Calculated properties

When rhombohedral Sc$_3$VO$_6$ (R$\bar{3}$, rhombohedral) is calculated with r2SCAN+U, the main component V$_{zz}$ of the EFG tensor at Sc is -3.19 ×10²¹ V/m², the η$_Q$(Sc) is 0.66, the abs(C$_Q$) for Sc is 17.0 MHz and the highest-frequency Sc NQR line is 3.47 MHz.
We ran r2SCAN meta-GGA on Tl3AcAs2O6 (P-3m1) and found that its main component V$_{zz}$ of the EFG tensor at Ac is -1.04 ×10²¹ V/m², its η$_Q$(Ac) is 0.00, its main component V$_{zz}$ of the EFG tensor at As is -24.1 ×10²¹ V/m², its η$_Q$(As) is 0.00, its abs(C$_Q$) for As is 182 MHz and its highest-frequency As NQR line is 90.8 MHz.